A pair made of N-site O and Al-site Li (ON–LiAl) in w-AlN (charge 0, spin 1/2, about Cs symmetry, nucleus: N with 4 Al at 1.88 to 1.89 Å, 2.9 Å from the atom with the most spin) was studied in PBEsol on HSE06 geometries, where its isotropic ¹⁴N hyperfine coupling a equals 2.08 MHz, its axial ¹⁴N hyperfine coupling b (A∥ = a + 2b) equals 2.55 MHz, its quadrupole coupling eQVzz/h of ¹⁴N equals 0.20 MHz and its net spin on the atom (in its Voronoi cell) equals 0.048 electrons.
Within DD-PBE0 on HSE06 geometries, a pair made of B-site Si and a B-on-N antisite (SiB–BN) in h-BN (space group P6_3/mmc) (at the measured lattice, charge 0, spin 1/2, about Cs symmetry, nucleus: N with 3 B at 1.45 to 1.46 Å, 3.18 Å from the atom with the most spin) is found to have an isotropic ¹⁴N hyperfine coupling a of 2.96 MHz, an axial ¹⁴N hyperfine coupling b (A∥ = a + 2b) of 0.95 MHz, a quadrupole coupling eQVzz/h of ¹⁴N of -0.18 MHz and a net spin on the atom (in its Voronoi cell) of 0.017 electrons.
W at an interstitial site (W_{i}) in wurtzite GaN (space group P6_3mc) (charge +2, spin 1, about Cs symmetry, nucleus: N with 4 Ga at 1.99 to 2.00 Å and 1 W at 2.54 Å, 2.54 Å from the atom with the most spin) was studied in r2SCAN on HSE06 geometries (remark: in a test radical the isotropic part was over 25% off the all-electron value), where its isotropic ¹⁴N hyperfine coupling a equals 16.3 MHz and its axial ¹⁴N hyperfine coupling b (A∥ = a + 2b) equals 1.05 MHz.